At the r2SCAN+rVV10 level, the reaction Ru(tmm)(CO)3 → Ru(tmm)(CO)2* + CO* (Ru(tmm)(CO)3 = tricarbonyl(trimethylenemethane)ruthenium) on clean Mo(110) (1.12 nm² cell) shows a Ru–C separation at the saddle point for the bond that breaks of 2.69 Å and a lower bound on the saddle-point imaginary frequency of 153 cm-1.